First-principles data

r²SCAN run on peroxide state of self-trapped holes (charge +2) in amorphous In-Zn oxide with cation ratio In:Zn = 2:1, on atoms within a few Å of an O site at the top of the valence band, originally bonded to Zn at 1.91 Å, Zn at 2.13 Å, In at 2.14 Å, In at 2.18 Å (remark: a learned potential made the glass; not checked against measurements, and a related check on crystals missed; a single hole may be bound too weakly; one site in one model; includes a lasting rearrangement of the glass) finished: (2+/+) CTL below the CBM = 0.72 eV, (2+/+) CTL above the VBM = 0.17 eV
HISS run on O at an interstitial site in amorphous In-Ga-Zn oxide (In:Ga:Zn = 1:4:1 at. ratio), at a site where it rests at charge 0 as a peroxide ion, with O bonded to Ga at 1.84 Å, Zn at 2.04 Å, and O bonded to In at 2.22 Å, Ga at 2.28 Å (remark: a learned potential made the glass; not checked against measurements, and a related check on crystals missed; a single hole may be bound too weakly; one site in one model; includes a lasting rearrangement of the glass; a lower form of another sort isn't counted) finished: (0/-) CTL below the CBM = 1.23 eV, (-/2-) CTL below the CBM = 2.73 eV, (0/-) CTL above the VBM = 2.47 eV, (-/2-) CTL above the VBM = 0.97 eV
DD-PBE0 run on N_O in amorphous In-Ga-Zn-O (In:Ga:Zn = 2:1:1), at an O site originally bonded to Ga at 1.86 Å, Ga at 1.90 Å, In at 2.05 Å (remark: a learned potential made the glass; not checked against measurements, and a related check on crystals missed; a single hole may be bound too weakly; one site in one model) finished: (+/0) CTL below the CBM = 1.54 eV, (0/-) CTL below the CBM = 0.59 eV, (+/0) CTL above the VBM = 1.79 eV, (0/-) CTL above the VBM = 2.74 eV
DD-PBE0 run on interstitial O2 in amorphous In-Zn-O (In:Zn = 1:1), at a site beside a void where it rests at charge 0 as a triplet O2 molecule, with O bonded to In at 2.60 Å, and O bonded to Zn at 2.29 Å, Zn at 2.40 Å (remark: a learned potential made the glass; not checked against measurements, and a related check on crystals missed; one site in one model; includes a lasting rearrangement of the glass) finished: (0/-) CTL below the CBM = 1.18 eV, (-/2-) CTL below the CBM = 0.32 eV
HISS run on O_i in a-In-Ga-O (In:Ga = 1:2), at a site where it rests at charge 0 as a peroxide ion, with O bonded to Ga at 1.82 Å, and O bonded to Ga at 1.81 Å, Ga at 2.22 Å (remark: a learned potential made the glass; not checked against measurements, and a related check on crystals missed; a single hole may be bound too weakly; one site in one model; includes a lasting rearrangement of the glass; a lower form of another sort isn't counted) finished: (0/-) CTL below the CBM = 1.23 eV, (-/2-) CTL below the CBM = 2.75 eV, (0/-) CTL above the VBM = 2.64 eV, (-/2-) CTL above the VBM = 1.13 eV
HSE06 run on intact O2 molecule in the interstitial space of amorphous In–Ga–Zn oxide (In/Ga/Zn = 1/3/6), at a site beside a void where it rests at charge 0 as a triplet O2 molecule, with O bonded to Zn at 2.32 Å, and O bonded to no metal (remark: a learned potential made the glass; not checked against measurements, and a related check on crystals missed; one site in one model; includes a lasting rearrangement of the glass) finished: (0/2-) CTL below the CBM = 0.95 eV, (-/2-) CTL below the CBM = 0.72 eV
HSE06 run on single hydrogen atom at an oxygen vacancy site in amorphous In-Ga-Zn oxide, cation ratio In:Ga:Zn = 3:1:1, mean over sites (remark: a learned potential made the glass; not checked against measurements; the RPA puts such levels lower in energy; leaves out sites that trap nothing, so probably too deep for the whole film; some of its traps are shallow in r2SCAN, and may ionise in a larger cell) finished: (+/-) CTL below the CBM = -1.03 eV, energy separation EC − ET for the +1/-1 transition, each charge state having made any downhill hop = -1.15 eV
HSE06 run on V_O in a-In-Ga-Zn-O (In:Ga:Zn = 4:1:1), mean over 3 sites with 2 In + 1 Ga around the O site (remark: a learned potential made the glass; not checked against measurements; the RPA puts such levels lower in energy; leaves out sites that trap nothing; some of its traps are shallow in r2SCAN, and may ionise in a larger cell) finished: (2+/0) CTL below the CBM = -0.22 eV, energy separation EC − ET for the +2/0 transition, each charge state having made any downhill hop = -0.34 eV, thermodynamic +2/0 transition level measured down from the CBM, both charges on a single site = -0.22 eV
HISS run on N_O in amorphous In-Ga-Zn-O (In:Ga:Zn = 3:1:2), at an O site originally bonded to Ga at 1.80 Å, In at 2.07 Å, In at 2.24 Å (remark: a learned potential made the glass; not checked against measurements, and a related check on crystals missed; a single hole may be bound too weakly; one site in one model) finished: (+/0) CTL below the CBM = 0.59 eV, (0/-) CTL below the CBM = 0.72 eV, (+/0) CTL above the VBM = 2.53 eV, (0/-) CTL above the VBM = 2.39 eV
HSE06 run on O_i in a-Ga2O3, at a site where it rests at charge 0 as a peroxide ion, with O bonded to Ga at 1.93 Å, Ga at 2.05 Å, and O bonded to Ga at 1.85 Å, Ga at 2.02 Å (remark: a learned potential made the glass; not checked against measurements, and a related check on crystals missed; a single hole may be bound too weakly; one site in one model) finished: (0/-) CTL below the CBM = 1.44 eV, (-/2-) CTL below the CBM = 2.19 eV, (0/-) CTL above the VBM = 2.22 eV, (-/2-) CTL above the VBM = 1.47 eV
HISS run on N_O in amorphous In-Ga-Zn-O (In:Ga:Zn = 5:1:3), at an O site originally bonded to Zn at 1.90 Å, Zn at 2.10 Å, In at 2.11 Å, In at 2.15 Å (remark: a learned potential made the glass; not checked against measurements, and a related check on crystals missed; a single hole may be bound too weakly; one site in one model) finished: (+/0) CTL below the CBM = 1.07 eV, (0/-) CTL below the CBM = 0.94 eV, (+/0) CTL above the VBM = 2.00 eV, (0/-) CTL above the VBM = 2.13 eV
HSE06 (relaxed in HSE06) run on H at an interstitial site in amorphous In-Ga-Zn oxide (In:Ga:Zn = 2:3:1 at. ratio), 174-atom sample no. 6 (remark: a learned potential made the glass; not checked against measurements; the RPA puts such levels lower in energy) finished: +1/-1 charge-state transition level measured downward from the CBM (each charge at its preferred site, non-hydride configurations excluded at -1) = -0.68 eV, depth of the thermodynamic transition level ε(+1/-1) below the CBM, using the most stable site for each charge = -0.22 eV